Calculated properties

SiGeO4 [C2221] was studied in HSE06 (remark: doubtful: it includes the strain energy of another functional's geometry), where its energy of mixing from SiO2 and GeO2 in the P41212 structure equals 14.88 meV/atom.